Computed values

Crystal  Space group  Case  Theory  Remark  Electron affinity [eV]
Al2AsSb  P3m1  (11-20) surface, 4.2 Å film  HSE06@PBE  -  3.5
tetragonal ordered Sn$_{0.5}$Si$_{0.5}$O$_{2}$  No. 141  (110)-oriented surface, 9.3 Å thin film  LDA  -  6.8
1T-hafnium disulfide  No. 164  2D form, 5-layer-thick film  PBEsol  -  5.3
trigonal ordered ZnS$_{0.5}$Te$_{0.5}$  No. 156  (11$\bar{2}$0)-oriented surface, 4.0 Å thin film  LDA  -  2.9
hafnon (hafnium silicate)  -  (110)-oriented surface, 7.0 Å thin film  PBE  -  3.5
Al2PAs  R3m  (11-20) surface, 6.0 Å film  LDA  -  5.3
monoclinic GeSiN$_{2}$O  No. 4  (100)-oriented surface, 9.6 Å thin film  HSEsol  -  3.4
aluminum antimonide  -  thin (110)-oriented layer, ≈13 Å thick, Sb → P substitution at the outermost Sb sites  HSE06  -  4.1
cubic MoCaBa$_{2}$O$_{6}$  No. 225  (110)-oriented surface, 8.8 Å thin film  r²SCAN  -  3.1
rhombohedral InGaAsSb  No. 160  (11$\bar{2}$0)-oriented surface, 6.6 Å thin film  PBE  -  4.6
rhombohedral AlB$_{3}$P$_{2}$As$_{2}$  No. 160  (11$\bar{2}$0)-oriented surface, 8.5 Å thin film  PBEsol  -  4.8
Na5Cl3I2  C2/m  (100) surface, 12.3 Å film  PBE  -  3.0
vanadium pentoxide  -  thin (010)-oriented layer, ≈12 Å thick, O → Se substitution at the outermost O sites  PBEsol  -  5.3
Si$_{4}$H  -  2D form, outermost H replaced by F  r²SCAN  -  5.7
monoclinic BaSeS  No. 9  (010)-oriented surface, 9.6 Å thin film  PBEsol  -  3.0
orthorhombic ordered Sn$_{0.5}$Ge$_{0.5}$Se  No. 26  2D form, 2-layer-thick film  LDA  doubtful  4.3